According to transition-state theory on rev-vdW-DF2//r2SCAN+rVV10 (no better than guessing on published processes), the initial uptake of trichloro(cyclopentadienyl)hafnium with no inhibitor on bare cubic TaN(100), distorted versus amorphous SiO2 with 4.1 OH per nm² (precursor at 10 Pa) (remark: this method missed its lab check on sticking probabilities; first steps on ideal surfaces, not a film's selectivity; one patch of a glass that a learned potential made; the slab has a lower form; this approach missed its lab check on selectivity; uptake on SiO2 may be too low; uptake on TaN(100) may be too high) has a log10 of the uptake rate on TaN(100) over that on SiO2 (150 °C) of 2.3, a log10 of the uptake rate on TaN(100) over that on SiO2 (250 °C) of 3.1 and a log10 of the uptake rate on TaN(100) over that on SiO2 (350 °C) of 3.6.